Computed values

DFT (PBE) run on Ta4WSiB2 (I4/mcm) finished: net magnetic moment μ = 0.0 μB per atom
DFT (PBE) run on cubic Cs2KVF6 (Fm-3m, cubic) finished: mass density = 4.01 g/cm³, decomposition energy (negative if stable) = -31 meV atom⁻¹, E_coh = 4.36 eV atom⁻¹ [observed: density = 4.2 g/cm³ (elpasolite, powder)]
HSE06 hybrid DFT run on monoclinic NaAgBi2Te4 (P2/m, monoclinic) finished: calculated VBM–CBM gap = 0.5 eV
DFT (PBE) run on tetragonal Ca2ZnN2 (I4/mmm, tetragonal) finished: net magnetic moment μ = 0.0 μB per atom
PBE+U run on orthorhombic AcFeO3 (Pnma, orthorhombic) finished: calculated VBM–CBM gap = 2.1 eV
r²SCAN+U run on orthorhombic CuNiF4 (Cmmm, orthorhombic) finished: mass density = 4.78 g/cm³, decomposition energy (negative if stable) = 40 meV atom⁻¹
HSE06 hybrid DFT run on hexagonal CdF2 (cadmium difluoride) (P-62m, hexagonal) finished: calculated VBM–CBM gap = 5.0 eV [observed: CdF2 (Fm-3m): band gap = 8.0 eV (approximate)]
r²SCAN+rVV10 run on monoclinic Ca2LaBr6 (P21/m, monoclinic) (remark: the magnetic order is undecided) finished: net magnetic moment μ = 0.0 μB per atom
DFT (PBE) run on tetragonal YOs4B4 (P42/nmc, tetragonal), no spin finished: ΔHf = -0.3 eV atom⁻¹
HSE06 hybrid DFT run on tetragonal CsSrTeCl (P4/nmm, tetragonal) finished: calculated Eg^dir = 2.84 eV
PBE0 run on NaSiBO4 (Pca21) finished: PBE0 band gap = 8.36 eV
r²SCAN+rVV10 run on hexagonal MgMnVTe3 (P-6c2, hexagonal) finished: mean atomic volume = 24 Å3/atom